Calculations on InP (F-43m) with a substitutional mercury concentration of 1.2×10²¹ cm⁻³ (6.25% of the indium sublattice) (neutral dopants in a periodic supercell, lattice constants fixed at the undoped r2SCAN+rVV10 values, without SOC) with LAK on r²SCAN geometries (remark: not checked against measurements) yield a calculated band gap of the undoped host of 1.598 eV. With TASK on r²SCAN geometries, we obtain for AlSb (F-43m) with a substitutional carbon concentration of 1.1×10²¹ cm⁻³ (6.25% of the aluminum sublattice) (neutral dopants in a periodic supercell, lattice constants fixed at the undoped r2SCAN+rVV10 values, without SOC) (remark: not checked against measurements) a calculated band gap of the undoped host of 2.083 eV.